Formula & Space group & System & Functional & Remark & Result \\
\hline
TiAl$_{3}$ (titanium trialuminide) & Pmmm & - & EAM (force field) & doubtful: it relaxed to a cell whose proportions differ from the given one's by over 8% & cell volume per atom 17.1 A^3/atom \\
VAl$_{3}$O$_{4}$Cl$_{4}$ & Fmm2 & - & rVV10 & - & theoretical band gap E$_{g}$ 0.59 eV \\
RbKAs2F8 & C2 & - & DFT (PBEsol) & - & crystallographic density D$_{x}$ 3.258 g/cm³; mean nearest-neighbour (NN) spacing 2.004 angstrom; cell length a 12.30 angstrom; cell length b 4.623 angstrom; conventional-cell β 105.3 °; mean separation ⟨d⟩ between potassium and its 8 closest neighbors 2.838 angstrom \\
MnP-type WP & Pnma & +4.5% biaxial strain in the (001) plane & vdW-DF3-opt2 & - & density of electronic states g(E) within roughly 0.2 eV on either side of the Fermi level 0.522 states/eV per atom; E(ε) − E(0) 48.38 meV/atom; ⟨σ$_{∥}$⟩ (tension positive) 11.08 GPa \\
Y2Au2In & Cmmm & - & optPBE-vdW & without LO-TO splitting & ω$_{max}$(Γ) 147 1/cm \\
In$_{3}$Pd$_{2}$Pt & P4/mmm & - & r2SCAN meta-GGA & - & cell volume per atom 17.5 A^3/atom \\
YLiTe$_{2}$ & I4$_{1}$/amd & - & DFT (PBEsol) & doubtful & average high-frequency dielectric constant 9.425; polarization-averaged long-wavelength refractive index 3.070 \\
Zn$_{3}$CaSeTe$_{3}$ & R3m & - & MACE-MPA-0 (machine-learned potential) & - & cell volume per atom 31.4 A^3/atom \\